Simulation summary

r2SCAN+D3(BJ) run on InGa3Se3S (P3m1), +2% biaxial strain in the (0001) plane, other dimensions held finished: hole mass (harmonic mean over directions) = 0.334 m_e, energy relative to the unstrained cell = 6.988 meV/atom, mean in-plane stress, positive in tension = 2.259 GPa